DFT results

- clean Cu(111) vs. methylated amorphous SiO₂ as a proxy for SiOCH, with Si-CH₃ and OH densities of 2.8 and 1.4 nm⁻², initial uptake of TaCl5 with no inhibitor, precursor at 10 Pa: transition-state theory on r2SCAN+rVV10 (no better than guessing on published processes) (remark: this method missed its lab check on sticking probabilities; first steps on ideal surfaces, not a film's selectivity; one patch of a glass that a learned potential made; the slab may have a lower form; this approach missed its lab check on selectivity) log10 of the Cu(111)/SiOCH uptake rate ratio at 250 °C 1.3